HISS predicts that In_Si point defect close to the interface of amorphous SiO2 on amorphous InGaZnO4 (at a depth of 2.1 Å in amorphous SiO2 from interface 1, 4-fold coordinated by O) (remark: one site in one model; shallow levels aren't counted; includes a wider rearrangement of the stack; its depth differs with its charge) has a stable charge state at the VBM of amorphous InGaZnO4 of 1 e and a stable charge state with the Fermi level at the conduction band minimum of a-InGaZnO4 of -1 e.